{"formula": "HfO2", "sg": "Pca21", "case": "interstitial O next to interstitial O, charge +1, spin 1/2, about C1 symmetry", "xc": "hybrid DFT (HSE06)", "remark": "this charge is never the stable one; the electron may be partly the host's own", "summed spin population Σρ(Hf) [electrons]": -0.01, "summed spin population Σρ(O) [electrons]": 1.01}
{"formula": "amorphous In-Ga oxide (In:Ga = 1:1)", "case": "O atom (bonded to 3 In; 3.18 Å from the defect) at an O vacancy holding two H (charge +2; as one H on metal and a hydroxyl; the missing O was bonded to 2 In and 2 Ga; nearest metals Ga at 2.0 Å, In at 2.3 Å, Ga at 2.3 Å, In at 3.0 Å and In at 3.3 Å)", "xc": "DFT (r2SCAN)", "remark": "not checked against measurements; a learned potential made the glass; without the cell's charged background, about 0.2 eV higher per unit of positive charge; with the core hole its sign may differ", "O 1s binding energy shift without final-state effects, relative to the O average in the defect-free film [eV]": -0.33, "O 1s binding energy shift in the initial-state approximation, relative to the same atom without the defect [eV]": -0.13}
{"formula": "quartz (SiO2)", "sg": "P3221, trigonal", "case": "nearest-neighbor B_Si–Hf_Si pair, charge 0, spin 1/2, about C1 symmetry, nucleus: Si with 4 O at 1.60 to 1.62 Å, 3.35 Å from the atom with the most spin", "xc": "hybrid DFT (HSE06)", "remark": "the isotropic part lacks core polarization", "²⁹Si isotropic hyperfine coupling constant [MHz]": 0.59, "A_dip(²⁹Si) (A∥ = A_iso + 2A_dip) [MHz]": -0.31}
{"formula": "CuAu-type InGaAs2", "case": "nearest-neighbor Si_Ga–Zn_Ga pair, ordered alloy, ground-state structure in each charge state", "xc": "DD-r2SCAN", "remark": "not checked against measurements", "lowest eigenvalue of the elastic dipole tensor in charge state 0 (positive for lattice expansion) [eV]": -2.1, "P2 (q = 0), elastic dipole tensor eigenvalue with P1 ≤ P2 ≤ P3 (positive for expansion) [eV]": -1.9, "P1 in the 0 charge state (elastic dipole principal values ordered P1 ≥ P2 ≥ P3, positive for dilatation of the crystal) [eV]": -1.7}